First-principles data

Compound  System  Method  Remark  Specific resistance added to the clean boundary's [fΩ m²]  Specific resistance [fΩ m²]  Mean electron reflection probability [%]  Landauer conductance per area [×10¹⁵ S/m²]
S at the Σ9 (114)[1-10] symmetric tilt grain boundary in fcc Ir  interstitial, 0.8 solute atoms per nm²  LAK + Landauer transport  the same calculation in r2SCAN missed its lab check on pure metals' clean boundaries; a lower structure may exist; may not be converged  0.035  0.605  54.9  0.9076
Ag at the Σ3 (112)[1-10] symmetric tilt grain boundary (coherent twin) in bcc W  solute in place of W, solute density per area 8.13 nm⁻²  LAK + Landauer transport  the same calculation in r2SCAN missed its lab check on pure metals' clean boundaries; the solute changed the boundary's structure; may not be converged  0.6  1.71  55.6  0.3248